DFT results

* m-Hf0.5Zr0.5O2 (-111) slab in vacuum (P21/c, 6 cation layers), Hf and Zr in alternate planes, bare, doped with 1 Ta for Hf and 1 N for O per 44 Å² cell, dopants in the outermost cation layer: r2SCAN+rVV10 (remark: not checked against measurements) mean effective coordination number of Ta 5.6, mean bond length of Ta 2.015 Å, mean Bader charge of Ta 2.81 e, mean number of cations bound to N 4, mean bond length of N 2.140 Å, mean Bader charge of N -1.60 e
* m-HfO2 (001) slab in vacuum (P21/c, 6 cation layers), 2×1 supercell, non-passivated, 1 Ta_Hf and 1 N_O in each 53 Å² cell, dopants placed in the second cation layer: r2SCAN+rVV10 (remark: not checked against measurements) mean effective coordination number of Ta 5.7, mean bond length of Ta 2.024 Å, mean Bader charge of Ta 2.87 e, mean number of cations bound to N 4, mean bond length of N 2.160 Å, mean Bader charge of N -1.64 e
* a free-standing (001) film of 6 cation layers cut from monoclinic (P21/c) ZrO2, 2×1 cell, bare, doped with 1 Ta for Zr and 1 N for O per 54 Å² cell, dopants in the outermost cation layer: r2SCAN+rVV10 (remark: not checked against measurements) mean effective coordination number of Ta 4.6, mean bond length of Ta 1.950 Å, mean Bader charge of Ta 2.80 e, mean number of cations bound to N 4, mean bond length of N 2.180 Å, mean Bader charge of N -1.67 e